Simulation summary

When a free-standing (001) slab of tetragonal (P42/nmc) ZrO2 with 6 cation layers (indexed on a 3.6 × 3.6 × 5.2 Å cell, with 1 × (3 O replaced by 2 N) on each face per 26 Å² cell) is calculated with PBEsol on r²SCAN+rVV10 geometries (remark: not checked against measurements; the bare film is only metastable; it may have no barrier to the lower form; only metastable), the energy change from the bare film (per 3 O replaced by 2 N, taking up NH3 and giving off H2O, negative if favorable) is 5.563 eV.